DFT results

Task: estimate the band alignment (HSE06, as a correction to r2SCAN+rVV10) result for the (010) surface of Li₆Cd₂ZnSi₃Se₁₂ (Pc).
Answer: margin for making hydrogen at pH 7 by HSE06 1.03 eV, margin for making oxygen at pH 7 by HSE06 1.33 eV and limiting margin for splitting neutral water by HSE06 at the most stable face 1.03 eV

Q: What does band alignment (HSE06, as a correction to r2SCAN+rVV10) give for the (010) surface of Mg₃CdTe₄ (Pmn2₁) (against: water) (remark: about 0.4 eV more on a face of like energy)?
A: The margin for making hydrogen at pH 7 by HSE06 is 0.80 eV.

Q: What does band alignment (HSE06, as a correction to r2SCAN) give for the (11-20) surface of TlCuZn10S12 (P3) (against: water)?
A: The margin for making hydrogen at pH 7 by HSE06 is -0.15 eV, the margin for making oxygen at pH 7 by HSE06 is 0.87 eV and the limiting margin for splitting neutral water by HSE06 is -0.15 eV.

Q: What does band alignment (HSE06, as a correction to r2SCAN+rVV10) give for the (010) surface of NaLi₇Zn₄Ge₄Se₈S₈ (P1) (against: water) (remark: from the mean of two faces 0.6 eV apart)?
A: The margin for making hydrogen at pH 7 by HSE06 is 0.94 eV, the margin for making oxygen at pH 7 by HSE06 is 0.80 eV and the limiting margin for splitting neutral water by HSE06 at the most stable face is 0.80 eV.

Q: What does band alignment (HSE06, as a correction to r2SCAN+rVV10) give for the (112) surface of lithium gallium telluride (P4̄m2) (remark: about 1.6 eV more on a face of like energy)?
A: The margin for making hydrogen at pH 7 by HSE06 is -0.24 eV.

Task: estimate the band alignment (HSE06, as a correction to r2SCAN+rVV10) result for the (201̄) surface of NaLiCdSnS₄ (P2/c).
Answer: margin for making hydrogen at pH 7 by HSE06 0.38 eV, margin for making oxygen at pH 7 by HSE06 0.66 eV and limiting margin for splitting neutral water by HSE06 at the most stable face 0.38 eV

Task: estimate the band alignment (HSE06, as a correction to r2SCAN+rVV10) result for the (010) surface of arsenic(III) sulfide (P2₁/c) (against: water).
Answer: margin for making hydrogen at pH 7 by HSE06 0.41 eV, margin for making oxygen at pH 7 by HSE06 0.88 eV and limiting margin for splitting neutral water by HSE06 at the most stable face 0.41 eV

Q: What does band alignment (HSE06, as a correction to r2SCAN+rVV10) give for the (112̄0) surface of Mg₃ZnTe₄ (P3m1)?
A: The margin for making hydrogen at pH 7 by HSE06 is -0.39 eV, the margin for making oxygen at pH 7 by HSE06 is 0.30 eV and the limiting margin for splitting neutral water by HSE06 at the most stable face is -0.39 eV.